{"formula": "CdSb2O4", "sg": "P4_2/mbc", "xc": "DFT-HSE06", "calculated band gap Eg [eV]": 3.7}
{"formula": "wurtzite beryllium selenide", "case": "(21-30) face", "xc": "r²SCAN+rVV10", "surface energy σ [J/m²]": 0.7}
{"formula": "IrBO3", "sg": "R-3c", "case": "(10-17) face", "xc": "DFT-r2SCAN", "remark": "may be polar", "surface energy σ [J/m²]": 1.8}
{"formula": "trifluorosulfonium tetrafluoroborate ((SF3)(BF4))", "sg": "I23", "case": "(100) face", "xc": "r²SCAN+rVV10", "surface energy σ [J/m²]": 0.0}
{"formula": "titanite-type CaSi2O5", "sg": "C2/c", "xc": "DFT-HSE06", "calculated band gap Eg [eV]": 7.0}
{"formula": "Sr2ErNbO6", "sg": "C2/m", "case": "non-spin-polarized", "xc": "r²SCAN+rVV10", "average volume per atom [Å³/atom]": 14}
{"formula": "Fe3Pt2", "sg": "I4/mmm", "xc": "DFT-r2SCAN", "ΔEf [eV per atom]": -0.3}
{"formula": "ZrO(O2)", "sg": "P2_1/m", "xc": "r²SCAN with independent particles and G0W0's gap, at 230 nm", "birefringence Δn at 230 nm for a photon energy below the direct gap": 0.251, "real part of the refractive index at 230 nm (provided the direct gap exceeds the photon energy)": 2.12}
{"formula": "nickel oxide (NiO)", "sg": "Fm-3m", "case": "start: r²SCAN", "xc": "DFT (r²SCAN)", "r²SCAN bandgap before the G₀W₀ correction [eV]": 2.32}
{"formula": "NaAl2GeAs", "sg": "P3m1", "xc": "r²SCAN+rVV10", "ΔEf [eV per atom]": -0.4}
{"formula": "Mg2HgZnSb4", "sg": "P2_1", "case": "(100) face", "xc": "DFT-r2SCAN", "surface energy σ [J/m²]": 0.4}
{"formula": "KPb4LaSe6", "sg": "I4_1/amd", "case": "temperature: 600, bands: hse06, carriers: holes, doping: 19", "xc": "AMSET without the carriers' screening of phonons (r²SCAN's bands fitted to HSE06's, with spin-orbit coupling)", "μh (AMSET, 600 K) [cm²/(V s)]": 29, "hole mobility μh at 600 K along the second-highest-mobility axis (AMSET) [cm²/(V s)]": 43, "ratio of POP to total scattering rate for holes in the pristine crystal at T = 600 K [%]": 98, "Fröhlich scattering rate for holes in the pristine material at 600 K [per ps]": 161.0, "hole drift mobility μ computed using AMSET at a carrier density of 10¹⁹ cm⁻³ and 600 K [cm²/(V s)]": 27, "electrical conductivity σ computed with AMSET for 10¹⁹ cm⁻³ hole doping at 600 K [S/cm]": 43}
{"formula": "YAgTe2", "sg": "P-42_1m", "case": "temperature: 300", "xc": "derived from AMSET without the carriers' screening of phonons (r²SCAN's bands fitted to HSE06's, with spin-orbit coupling), and from the phonons' Boltzmann equation (r²SCAN+rVV10)", "figure of merit zT at 600 K and optimal hole doping, with κl scaled from its 300 K value": 0.68}
{"formula": "CaLaInO2", "sg": "I4mm", "xc": "r²SCAN, for the best-conducting or the mean polarisation", "lowest plasmon energy (best-conducting or mean polarization) [eV]": 2.23}
{"formula": "LiPd2Ga", "sg": "P4/mmm", "case": "(111) face", "xc": "DFT-r2SCAN", "surface energy σ [J/m²]": 1.2}
{"formula": "Ta3W4B2", "sg": "Cmmm", "case": "spin-orbit: if heavy", "xc": "the bands' velocities (r²SCAN, with PBEsol's spin-orbit correction)", "r2SCAN plasma energy including any spin-orbit correction [eV]": 3.78}